PBEsol predicts that the beryllium copper tin telluride BeCu2SnTe4 [#82] has a G_Hill of 25.59 GPa, a VRH Young's modulus of 66.63 GPa, an elastic stiffness constant C11 of 78.87 GPa, an elastic stiffness constant C12 of 45.38 GPa, an elastic stiffness constant C13 of 44.42 GPa and an elastic stiffness constant C33 of 77.63 GPa. TM gives intermetallic Ru2Al3 [#139] a DOS within ~0.2 eV of EF of 0.267 states/eV per atom. HSE06 predicts that the francium silver oxide FrAgO2 [#63] has a calculated VBM–CBM gap of 2.69 eV. r²SCAN predicts that zinc-blende SiGe [#216] (+3.6% uniaxial strain parallel to [001]) has a V/N of 21.7 Å³/atom. PBEsol gives intermetallic Ti3RhAl3Sn2 [#189] a compression modulus of 113 GPa. r²SCAN predicts that the zirconium nickel antimonide ZrNiSb [#186] (cell parameters taken from TiNiSb) has a DOS within ~0.2 eV of EF of 0.447 states/eV per atom, a direction-averaged Drude plasma frequency of 2.653 eV, a ħω_p,ab of 1.581 eV, a c-axis Drude plasma frequency of 4.014 eV, a directionally averaged resistivity–mean free path product of 24.33 10⁻¹⁶ Ω m² and a ρ0λ within the basal plane of 70.77 10⁻¹⁶ Ω m². PBEsol predicts that the calcium hafnium tantalum nitride Ca2HfTaN4 [#10] has a ρ(300 K) of 24.9 uOhm cm. MACE-MPA-0 (machine-learned potential) predicts that intermetallic MnNi5 [#65] (shear strain of +3.38% between the [100] and [010] directions) (remark: without LO-TO splitting) has a top zone-centre optical mode of 251 cm-1. MN12-SX predicts that InAlPSb [#160] (remark: doubtful) has a calculated VBM–CBM gap of 0.22 eV. r²SCAN predicts that Li2GaBS4 [#82] has a lowest zone-center optical phonon frequency (negative if imaginary) of 135.3 cm-1, a ⟨ε∞⟩ of 4.823, a n∞ (orientational average) of 2.196 and a Δn (ne − no) of 0.055. SCAN predicts that Zr6Ti4CuAg [I4/mmm] has a DOS within ~0.4 eV of EF of 1.100 states/eV per atom. PET-MAD-S 1.6 (machine-learned potential) gives RaAuSeF [#129] (under biaxial strain of -1% in the (110) plane) an E_strain of 0.570 meV/atom and an avg. in-plane stress (+ = tension) of -0.339 GPa. r²SCAN predicts that the calcium magnesium tin oxide CaMgSn2O6 [#44] has a mean interatomic distance between magnesium and its 5 nearest neighbouring atoms of 2.142 Å. HSE06 gives intermetallic CaCdLaAg [#99] a DOS within ~0.2 eV of EF of 0.535 states/eV per atom, a Fermi-surface average of vF of 4.587 10⁵ m/s, a G_Hill of 18.43 GPa, a VRH Young's modulus of 47.49 GPa, an elastic stiffness constant C11 of 50.44 GPa and an elastic stiffness constant C12 of 30.98 GPa. r2SCAN+rVV10 predicts that Mn2Fe4Al3In3 [I4/mmm] has a formation energy per atom of 0.03 eV atom⁻¹. PBEsol predicts that YPtAuAg [I-4m2] (remark: without LO-TO splitting) has a top zone-centre optical mode of 193 cm-1.